Computed values

compound & symmetry & case & method & remark & surface energy [J/m²] & experiment \\
\hline
Ta2O5 & Cmmm & (010) surface, 6.5 Å film & vdW-DF & doubtful: it includes the strain energy of another functional's geometry & 0.7 & - \\
orthorhombic VWNb$_{2}$O$_{8}$(010) surface & Cmm2 & slab thickness = 3.4 Å & r²SCAN & not the ground state; doubtful: it includes the strain energy of another functional's geometry & 1.1 & - \\
A-La$_{2}$O$_{3}$(001) surface & - & slab thickness = 6.0 Å & GGA-PBE & doubtful: it includes the strain energy of another functional's geometry & 0.6 & - \\
cubic PbAg(110) surface & Pm$\bar{3}$m & slab thickness = 7.8 Å & r²SCAN & doubtful: it includes the strain energy of another functional's geometry & 0.5 & - \\
hexagonal Al$_{2}$CO(11$\bar{2}$0) surface & P$\bar{6}$m2 & slab thickness = 6.9 Å & r²SCAN & doubtful: it includes the strain energy of another functional's geometry & 1.4 & - \\
monoclinic Ge$_{2}$Sc$_{2}$Se$_{2}$Te$_{3}$(010) surface & Cm & slab thickness = 5.7 Å & GGA-PBE & doubtful: it includes the strain energy of another functional's geometry & 0.1 & - \\
HfTiN & Cmmm & (010) surface, 11.2 Å film & GGA-PBEsol & - & 2.8 & - \\
hexagonal HfSi(11$\bar{2}$0) surface & P6$_{3}$/mmc & slab thickness = 5.6 Å & GGA-PBE & - & 1.8 & - \\
tetragonal BiZnK(100) surface & P4/nmm & slab thickness = 7.1 Å & MACE-MPA-0 (machine-learned potential) & - & 0.3 & - \\
orthorhombic Cu$_{2}$GeSe$_{3}$(100) surface & Imm2 & slab thickness = 8.1 Å & r²SCAN & doubtful: it includes the strain energy of another functional's geometry & 0.3 & - \\
Ni3Sn & P63/mmc & (0001) surface, 8.4 Å film & GGA-PBEsol & - & 1.7 & - \\
VPt3 & Pm-3m & (111) surface, 4.5 Å film & GGA-PBEsol & - & 1.9 & - \\
B2 AlNi(110) surface & Pm$\bar{3}$m & slab thickness = 8.1 Å & EAM (force field) & doubtful: this method may have relaxed the cell to another structure than the given one & 1.1 & - \\
Sn2STe & R-3m & (11-20) surface, 4.3 Å film & SCAN & doubtful: it includes the strain energy of another functional's geometry & 0.1 & - \\
orthorhombic HInO$_{2}$(100) surface & Pmn2$_{1}$ & slab thickness = 8.1 Å & revPBE+D3(BJ) & doubtful: it includes the strain energy of another functional's geometry & 1.6 & - \\
MgZnF4 & Cmmm & (100) surface, 6.7 Å film & SevenNet-l3i5+D3(BJ) (machine-learned potential) & - & 0.6 & - \\
cubic ZnReHf$_{2}$(110) surface & Fm$\bar{3}$m & slab thickness = 6.9 Å & PET-OMAD-S (machine-learned potential) & - & 2.0 & - \\
trigonal Zn$_{3}$S$_{2}$Se(11$\bar{2}$0) surface & P3m1 & slab thickness = 5.8 Å & PBE+D3(BJ) & doubtful: it includes the strain energy of another functional's geometry & 0.6 & - \\
tetragonal CoTa$_{2}$(101) surface & I4/mcm & slab thickness = 9.7 Å & EAM (force field) & - & 2.3 & - \\
zinc-blende GaAs(110) surface & F$\bar{4}$3m & slab thickness = 12.1 Å & r²SCAN & - & 0.7 & surface energy = 0.86 J/m² (zinc-blende, (110) face) \\
orthorhombic ZnHgCdTe$_{3}$(100) surface & Imm2 & slab thickness = 4.5 Å & r²SCAN & - & 0.2 & - \\
orthorhombic Pd$_{3}$B(001) surface & Pnma & slab thickness = 7.2 Å & GGA-PBE & doubtful: it includes the strain energy of another functional's geometry & 1.4 & - \\
HfTiSi2 & P21/m & (010) surface, 9.2 Å film & PET-OMat-S (machine-learned potential) & - & 1.8 & - \\
CoNiSi4 & P4/mmm & (101) surface, 12.4 Å film & DFT-LDA & doubtful: it includes the strain energy of another functional's geometry & 1.6 & - \\
zinc-blende AlP(110) surface & - & slab thickness = 17.4 Å & PET-OMat-S (machine-learned potential) & - & 0.9 & - \\
RuCoNi & P3m1 & (11-20) surface, 3.9 Å film & MACE-MPA-0 (machine-learned potential) & - & 2.4 & - \\
RhCu2 & I4/mmm & (001) surface, 16.4 Å film & GGA-PBE & - & 1.5 & - \\
TiPtSi2 & Pmc21 & (010) surface, 18.7 Å film & GGA-PBE & - & 1.3 & - \\
w-BN & P63mc & (11-20) surface, 7.7 Å film & GGA-PBE & - & 2.2 & - \\
orthorhombic CoTiSi(100) surface & Pnma & slab thickness = 12.2 Å & MACE-MPA-0 (machine-learned potential) & - & 2.8 & - \\
rhombohedral NiFe$_{2}$CrTi$_{4}$(11$\bar{2}$0) surface & R3m & slab thickness = 8.5 Å & PET-OMat-S (machine-learned potential) & - & 2.1 & - \\
orthorhombic ZnCdSb$_{4}$(110) surface & F222 & slab thickness = 6.9 Å & DFT-LDA & doubtful: it includes the strain energy of another functional's geometry & 0.6 & - \\